wolframite indium orthotantalate (P2/c, no. 13), uniaxially strained by -2% along [100]; DFT-PBEsol; theoretical smallest direct gap 3.844 eV